Calculations on As3In7P2Sb2 in R3m (-2.25% strain along [1-100], no Poisson relaxation) with DFT-r2SCAN (remark: without LO-TO splitting) yield a highest zone-center phonon frequency of 321 cm-1. With MACE-MPA-0 (machine-learned potential), we obtain for HgSTe3Zn3 in P3m1 (remark: without LO-TO splitting) a highest zone-center phonon frequency of 272 cm-1. With DFT-PBEsol, we obtain for Cd2MgS2Se2Zn in Pm (remark: doubtful) a static dielectric constant of 9.5. Calculations on rhombohedral F3Ni in R-3c with r2SCAN+SOC yield a net magnetic moment of 0.25 μB/atom. With DFT-PBEsol, we obtain for Al3InN5Sc in R3m an elastic Debye temperature of 569.5 K. Calculations on Cd2MgS6Zn3 in P1 with r2SCAN+D3(BJ) yield a volume of 21.5 Å³/atom. Calculations on Sc4BiAs2Te in Cmmm with DFT-PBEsol yield a bulk modulus of 79 GPa. With PET-OMAD-S (machine-learned potential), we obtain for Al3As2Sb in P3m1 (remark: without LO-TO splitting) a highest zone-center phonon frequency of 354 cm-1.